First-principles data

| compound | space group | functional | linear dichroism at the F 1s absorption edge [Mb] | E_CBM − E_peak for the first F K-edge XANES peak (BSE) [eV] |
|---|---|---|---|---|
| NF3 | R3m, No. 160 | BSE on r2SCAN | 2.94 | 8.6 |